Simulation summary

| compound | symmetry | functional | remark | net magnetic moment μ [μ_B/atom] |
|---|---|---|---|---|
| GeAs | R-3m | r2SCAN meta-GGA | - | 0.00 |
| tetragonal VAg2Na4Cl8 | I4/mmm | r2SCAN+rVV10 | the magnetic order is undecided | 0.00 |